Calculated properties

(0001)-oriented β-Si3N4 with 6.0 NH2 and 6.0 NH surface species per nm², band of the rock of CH3 bonded to O (mixed with the bend of NH bonded to two Si; 7 modes per cell) at the reacting site after the step N-H* + Hf(OMe)4 → N-Hf(OMe)3* + MeOH, 1.5 nm² surface cell by rev-vdW-DF2 (remark: such values missed their lab check in r2SCAN+rVV10; the product may have lower forms) → harmonic wavenumber (intensity-weighted mean) 1145 cm-1